DFT results

NaCl-type AlAs; GFN1-xTB (tight binding); ΔE relative to the ZB phase -87.88 meV per atom